{"formula": "alpha-quartz silicon(IV) oxide", "case": "complex formed by Al on the Si site and C on the O site, charge +1, C1 symmetry, atom: the defect's C, with 1 O, 1 Si and 1 Al as neighbours", "xc": "r2SCAN", "on-site force constant (stiffest axis, with all other atoms held) [eV/Å²]": 59.0, "on-site force constant (middle axis, with all other atoms held) [eV/Å²]": 23.6, "on-site force constant (softest axis, with all other atoms held) [eV/Å²]": 11.3}